Simulation summary

inverse spinel magnesium orthostannate (Imma, no. 74)
functional: DFT-r2SCAN
mean Mg on-site force constant: 179 N/m
mean Sn on-site force constant: 462 N/m
mean O on-site force constant: 215 N/m

Sn2SiS4 (P21/c, no. 14)
functional: r2SCAN+rVV10
mean Sn on-site force constant: 69 N/m
mean Si on-site force constant: 300 N/m
mean S on-site force constant: 133 N/m